1. TaNb6Ag [Pm-3]: r2SCAN meta-GGA average volume per atom 18.1 Å^3/atom
2. AuBGeO4 [I-4]: MACE-MPA-0+D3(BJ) (machine-learned potential) average volume per atom 12.5 Å^3/atom
3. In3GaAs3Sb [Pmm2]: DFT (PBEsol) average volume per atom 28.2 Å^3/atom
4. Fe3GaSi2 [P6/mmm], -1.6% biaxial strain in the (0001) plane: r2SCAN meta-GGA average volume per atom 13.2 Å^3/atom